Task: estimate the TASK on r2SCAN geometries result for α-Ga<sub>2</sub>O<sub>3</sub> (R-3c) with Ti/(Ti+Ga) = 6.25% (2.6×10²¹ cm⁻³) (periodic neutral doping, host r2SCAN lattice, site symmetry 1, without spin-orbit coupling) (remark: not checked against measurements; another form is close in energy, and other methods may prefer it).
Answer: centroid of the lowest majority-spin Ti d-derived conduction-band level above the VBM 5.19 eV, bottom of the lowest-lying majority-spin titanium d band in the conduction band above the valence-band edge 5.09 eV, top of the lowest majority-spin Ti d level in the conduction band above the valence band edge 5.33 eV, degree of filling of the lowest majority-spin titanium d impurity level in the conduction band 0.0 % and Ti-projected weight of the lowest spin-majority Ti d state in the conduction band 86 %